DFT results

r2SCAN+U predicts that SrAcVO4 [I4mm, tetragonal] has a DOS effective mass m_d* of the conduction band of 2.3 mₑ, a conduction-band effective DOS at 300 K of 8.9e+19 cm^-3, a splitting between the lowest CB and the next like-spin CB of 1.06 eV, an effective mass of a hole (m*_h) of 11 mₑ, a valence-band density-of-states effective mass of 11 mₑ and a valence band effective density of states N_v at 300 K of 9.7e+20 cm^-3.